formula	system	theory	remark	quadrupole coupling C_Q of ¹⁷O [MHz]
amorphous InGaZnO4 of low density (5.24 g/cm³)	O atom (bonded to 2 In and 1 Zn; 3.59 Å from the defect) at an O vacancy holding one H (charge +1; as H on metal; the missing O was bonded to 2 Ga and 1 Zn; nearest metals Ga at 1.8 Å, Ga at 2.1 Å, Zn at 2.7 Å, In at 3.6 Å and In at 3.9 Å)	HSE06 on r²SCAN geometries	such values missed their lab check; a learned potential made the glass	3.89